Computed values

| Crystal | System | Method | Remark | Bulk modulus (Voigt–Reuss–Hill average) [GPa] | Hill shear modulus, G<sub>H</sub> [GPa] |
|---|---|---|---|---|---|
| m-phase ZrO<sub>2</sub> (P21/c) containing yttrium at 3.12% and niobium at 3.12% of all cations | fully relaxed, single Zr<sub>30</sub>YNbO<sub>64</sub> SQS | r2SCAN+rVV10 | not checked against measurements | 164 | 92 |
| Pca2₁ ZrO<sub>2</sub> with 3.12% Ga on cation sites and 1.56% F on anion sites | fully relaxed, single Zr<sub>31</sub>GaO<sub>63</sub>F SQS | r2SCAN | not checked against measurements | 197 | 101 |
| polar o-ZrO<sub>2</sub> co-doped on the cation sublattice with Y (12.5%) and Mo (6.25%) | fully relaxed, single Zr<sub>26</sub>Y<sub>4</sub>Mo<sub>2</sub>O<sub>64</sub> SQS | PBEsol | not checked against measurements; uncertain, as one strain is very soft | 178 | 88 |
| polar orthorhombic (Pca21) ZrO2 with Sm on 12.5% of the cation sites and compensating vacancies on 3.12% of the O sites | stress-free, one quasi-random Zr28Sm4O62 cell | r2SCAN+rVV10 | not checked against measurements; a more distorted form of the stress-free polar phase is lower | 205 | 87 |